Formula  Symmetry  System  Theory  Remark  Result  lab value
AlN  P6$_{3}$/mmc, #194  NiAs-type before relaxation  MACE-MPA-0 (machine-learned potential)  -  ΔE$_{f}$ -1.19 eV per atom  AlN (hexagonal, P63mc): formation enthalpy = -318 kJ/mol, or -1.648 eV/atom (298 K)
HgZnSSe  R3m, #160  -1.5% biaxial strain parallel to (0001)  Stillinger-Weber (force field)  -  strain energy per atom 4.065 meV per atom; average of the two in-plane principal stresses (tension taken as positive) -1.798 GPa  -
La2FeAlO6  R-3  -  r2SCAN+rVV10  doubtful: it includes the strain energy of another functional's geometry  ΔE$_{f}$ -3.16 eV per atom  -
Mn$_{6}$AuAlC$_{2}$  P4/mmm, #123  -  MACE-MPA-0 (machine-learned potential)  without LO-TO splitting  maximum zone-center phonon frequency (no LO-TO splitting) 604 cm^-1  -
L12 Pd3Mn  Pm-3m  -  GGA-PBE  -  elastic Debye temperature θ$_{D}$ 319.5 K  -
In$_{2}$Al$_{2}$PSb$_{3}$  Pmm2, #25  -  SevenNet-l3i5 (machine-learned potential)  -  wavenumber of the lowest-lying optical phonon at the Brillouin zone centre (negative if imaginary) 42.63 cm^-1  -
ordered Ta$_{0.5}$Nb$_{0.5}$P  Imm2, #44  +2% biaxial strain parallel to (100)  rSCAN  -  computed band gap 0.00 eV  -
ordered Ge$_{0.5}$Si$_{0.5}$O$_{2}$  P$\bar{4}$2$_{1}$m, #113  -  GGA-PBE  -  computed band gap 2.32 eV  -
LiOsO3  R-3c  +3% biaxial strain in the (0001) plane  r2SCAN+SOC  -  atomic volume 10.1 Å³ per atom  -
Li$_{2}$VSbO$_{6}$  P4/m, #83  -  PET-OMat-S (machine-learned potential)  -  bulk modulus B$_{0}$ 152 GPa  -
MgNiPBr  Pmm2, #25  -  MACE-MPA-0 (machine-learned potential)  doubtful: it relaxed to a cell whose proportions differ from the given one's by over 8%; without LO-TO splitting  maximum zone-center phonon frequency (no LO-TO splitting) 311 cm^-1  -
ordered Sc$_{0.5}$Al$_{0.5}$N  R$\bar{3}$m, #166  under 12 GPa pressure  GGA-PBEsol  -  computed band gap 0.53 eV  -
BaH$_{2}$GeO$_{4}$  I$\bar{4}$2d, #122  -  HSE06@PBE  -  computed minimum vertical band gap 6.255 eV  -
Nd5Fe6Bi18  F-43m  -  GGA-PBE  -  atomic volume 27.1 Å³ per atom  -
PbGeTi2O6  P4/mmm  on the lattice of PbSnTi2O6  GGA-PBEsol  -  mean NN distance 2.102 Å; average distance from the Ge site to its 12 nearest neighbors 2.732 Å  -
BaCaZr$_{2}$O$_{6}$  P4/mmm, #123  at the lattice parameters of SrCaZr$_{2}$O$_{6}$  r²SCAN  -  mean NN distance 2.222 Å; average distance from the Ba site to its 12 nearest neighbors 2.965 Å  -